DFT results

Within DFT (PBEsol), the (11-20) surface of C40 TaSi2 [P6422] (7.9 Å film) is found to have a surface energy σ of 2.5 J/m^2.
The (11-20) surface of BaSrTe2 [R3m] (9.4 Å film) was studied in PBEsol+D3(BJ), where its theoretical Eg^dir equals 2.215 eV.
rhombohedral LuO2Sc [R-3m, No. 166] was studied in hybrid DFT (HSE06) (remark: doubtful: the k-points may have missed a band edge, or a crossing of bands), where its theoretical electronic gap between occupied and empty levels equals 0.096 eV.
Within hybrid DFT (HSE06), tetragonal MnV4W3 [P4/mmm, No. 123] is found to have a density of electronic states g(E) within roughly 0.2 eV on either side of the Fermi level of 0.493 states/eV per atom.